{"compound": "Y2AuIn3", "space_group": "Pmm2", "system": "197Au Mössbauer spectrum", "method": "DFT-r2SCAN", "quadrupole splitting ΔEQ of Au [mm/s]": 3.37, "principal EFG component Vzz at the Au site [×10²¹ V/m²]": 31.7, "EFG asymmetry parameter η at the Au site": 0.17}
{"compound": "La2Ni16Cu", "space_group": "R3m", "method": "r2SCAN+SOC", "magneto-crystalline anisotropy energy density K_MCA [MJ/m³]": 0.68, "magnetocrystalline anisotropy energy [meV per magnetic atom]": 0.064, "anisotropy field [T]": 4.6, "magnetic hardness parameter √(K/(μ₀M_s²))": 2.47, "theoretical (BH)_max [kJ/m³]": 28}
{"compound": "Fe2RhIr9", "space_group": "P4/mmm", "method": "r2SCAN+SOC", "magneto-crystalline anisotropy energy density K_MCA [MJ/m³]": 4.99, "magnetocrystalline anisotropy energy [meV per magnetic atom]": 2.6}
{"compound": "La6PdAu2", "space_group": "P21/c", "method": "DFT-r2SCAN", "unsigned quadrupole coupling constant (QCC) of Au [MHz]": 267, "highest Au NQR frequency [MHz]": 151}
{"compound": "Al2CO (aluminum monoxycarbide)", "space_group": "Pna21", "method": "DFT-r2SCAN", "remark": "signs depend on the cell's orientation", "bare electronic contribution to r42 [pm/V]": -0.01, "bare electronic contribution to r23 [pm/V]": -0.01, "bare electronic contribution to r13 [pm/V]": 0.18, "bare electronic contribution to r51 [pm/V]": 0.17}
{"compound": "Ba4Hf3O10", "space_group": "I4/mmm", "system": "Nb-on-Hf substitution (NbHf), site 2a at 0 0 0", "method": "r2SCAN with HSE06 band edges", "ε(+1/0) − Ev [eV]": 4.21, "Ec − ε(+1/0) [eV]": 0.97, "Ec − ε(0/−1) [eV]": 0.60}
{"compound": "ε-Ag2V4O11", "space_group": "C2/m", "system": "F on O's site, site 4i at 0.18 0 0.02, in equilibrium with the phases into which the crystal would decompose", "method": "r2SCAN with HSE06 band edges", "remark": "further charges may be stable", "defect formation energy E^f for a mid-gap Fermi level [eV]": -0.43}
{"compound": "M'-type lutetium tantalate", "system": "Mn-on-Ta substitution (MnTa), in the growth that favours it most", "method": "r2SCAN with HSE06 band edges", "remark": "further charges may be stable", "E_f(q = +1, EF = E_VBM) [eV]": 0.66}
{"compound": "P63/mmc BN(0001) on P4/nmm AgLaOS(001)", "method": "r2SCAN+rVV10", "W_sep [J m⁻²]": 0.23, "dipole potential step across the interface [eV]": -1.90}
{"compound": "CaGe2O5", "space_group": "Pbam", "system": "Ca interstitial (Ca_i), in the growth that favours it most", "method": "r2SCAN with HSE06 band edges", "remark": "further charges may be stable", "E_f(q = +2, EF = E_VBM) [eV]": -1.17}
{"compound": "Rb2PaPu2S6", "space_group": "C2/m", "method": "r2SCAN+rVV10 shifted to the HSE06 gap", "α_dir(589 nm) [per μm]": 18}
{"compound": "Cs5Au2Po", "space_group": "I4/mcm", "method": "DFT-r2SCAN", "principal EFG component Vzz at the Au site [×10²¹ V/m²]": -12.3, "EFG asymmetry parameter η at the Au site": 0.70, "unsigned quadrupole coupling constant (QCC) of Au [MHz]": 163, "highest Au NQR frequency [MHz]": 87.9}